Simulation summary

compound  system  method  remark  result
HfO₂ (polar orthorhombic, Pca2_1) co-doped with Gd on 12.5% and Ti on 6.25% of cation sites, with charge-compensating vacancies on 3.12% of the O sublattice  σ = 0, Hf₂₆Gd₄Ti₂O₆₂ SQS (one configuration), monodomain, direction 1 = longest axis, direction 3 = +P defined from the fluorite structure  DFT (LDA)  not checked against measurements; the polar phase is strongly distorted  piezoelectric modulus d33 -1.4 pm/V; piezoelectric modulus d31 -0.2 pm/V; piezoelectric modulus d32 -0.8 pm/V; piezoelectric modulus d15 1.5 pm/V; piezoelectric modulus d24 9.6 pm/V; d33,f with in-plane substrate clamping, along c -1.75 pm/V
dissociative (e,2e) ionization of gas-phase W(NH₂) to NH₂⁺ and neutral W  -  ωB97M-V//ωB97X-D3(BJ)  not checked against measurements; includes a large, rough spin-orbit shift; a ground state's spin is unsure  thermodynamic energy threshold E_thr at 0 K 15.08 eV